Calculated properties

PBEsol predicts that the (100) facet of Pd₈As₂P in C2/m (film 13.5 angstroms in thickness) has an electron work function of 4.77 eV.
r²SCAN predicts that the (112̄0) facet of HgZn₂Te₃ in P3m1 (film 8.8 angstroms in thickness) has a γ_surf of 0.22 J/m^2.
r²SCAN predicts that Ga_Sn (site 1 of 2) in MgHgSn₂As₄ in I4̄ (substitution level 1/8) has a lattice parameter a of 6.076 angstrom, a c-axis lattice parameter of 11.97 angstrom, a ⟨d⟩ from the doped site to its 4 NNs of 2.469 angstrom and a ΔV/V (per-atom volumes) of -1.515 %.
r²SCAN predicts that neutral Va_Zn (site 1 of 2) in Cd₂HgZn₂Te₅ in Cm (periodic cell with 30 atoms) has a mean radial displacement of the defect's first coordination shell (positive outward) of -0.090 angstrom and a maximum atomic displacement in the host lattice of 0.327 angstrom.